We ran HSE06 on r2SCAN geometries on an O atom (bonded to 2 In and 1 Zn; 3.98 Å from the defect) at an O vacancy (charge +2; the missing O was bonded to 2 In, 1 Ga and 1 Zn; nearest metals Ga at 2.1 Å, In at 2.2 Å, In at 2.7 Å, Zn at 2.9 Å and Ga at 3.1 Å) in low-density non-crystalline InGaZnO4 (mass density 4.75 g/cm³) (remark: such values missed their lab check; a learned potential made the glass; includes a lasting rearrangement of the glass) and found that its electric quadrupole coupling constant C_Q of the O-17 nucleus is 5.33 MHz.